AM05 run on HfTiO4 (hafnium titanium oxide) (#26) finished: atomic volume = 18.4 Å³ per atom
LDA (VWN) run on Ge2VSbSe5 (#156) finished: average DOS within approximately ±0.2 eV of the Fermi level = 0.372 states/eV per atom, near-E_F spin polarization = 97.25 %, highest spin moment of any atom = 1.902 Bohr magnetons
PBE+D3(BJ) run on GeSiO4 (C2), at 3 GPa finished: theoretical minimum direct band gap = 4.321 eV
WC run on CdZnO2 (cadmium zinc oxide) (#8), [010]–[100] shear strain: +3.38% (remark: doubtful: the gap is so narrow that the bands may be crossed or inverted) finished: theoretical band gap E_g = 0.07 eV
PBEsol+D3 run on wurtzite MgO (#186), under 4.5 GPa pressure finished: directionally averaged hole effective mass (harmonic mean) = 0.848 m0
DFT (PBE) run on Ti3Co3GeSi2 (#189), under 3 GPa pressure finished: average DOS within approximately ±0.2 eV of the Fermi level = 0.750 states/eV per atom
DFT (PBEsol) run on SrVSb2 (I4/mmm), +1% biaxial strain in the (110) plane finished: net spin moment = 0.00 μB/atom
DFT-LDA run on SrSnSe2Te (R3m) (remark: doubtful: it includes the strain energy of another functional's geometry) finished: formation enthalpy = -0.80 eV/atom
HSE06 hybrid DFT run on alpha-BiFeO3, under 6 GPa pressure finished: net spin moment = 0.00 μB/atom; vs experimental value: BiFeO3 (perovskite): saturation moment per atom = 0.01 μB (in a saturating field, 5 K, weak ferromagnetism of canted antiferromagnet, epitaxial film, SQUID magnetometry)
DFT (PBEsol) run on Ba2HfO4 (I4/mmm) finished: atomic volume = 16.5 Å³ per atom
SevenNet-0 (machine-learned potential) run on Ti4WC5 (R-3m), -1% uniaxial strain along [0001] finished: E_strain = 0.833 meV per atom, uniaxial stress (tension positive) = -2.586 GPa
PET-MAD-S 1.6 (machine-learned potential) run on Sc2Ta2GaAs (scandium tantalum gallium arsenide) (#22), biaxially strained by +0.8% in the (010) plane finished: atomic volume = 18.0 Å³ per atom
DFT-LDA run on B2 CoAl (#221) finished: average DOS within approximately ±0.2 eV of the Fermi level = 0.402 states/eV per atom, average band velocity magnitude at E_F = 3.411 10⁵ m/s, relative energy E_rel (reference: Cm structure) = -241.6 meV per atom
DFT (PBEsol) run on Ag-Cu-Sn compound Ag3Cu3Sn2 (#6) finished: formation enthalpy = 0.02 eV/atom
SevenNet-0 (machine-learned potential) run on RbZn2BO3H2 (#155) (remark: doubtful: it relaxed to a cell whose proportions differ from the given one's by over 8%; without LO-TO splitting) finished: highest-frequency Γ mode without LO–TO splitting = 1528 cm⁻¹
DFT (PBEsol) run on Al4Br7 (aluminum bromide) (#166), at the lattice parameters of In4Br7 finished: theoretical band gap E_g = 2.14 eV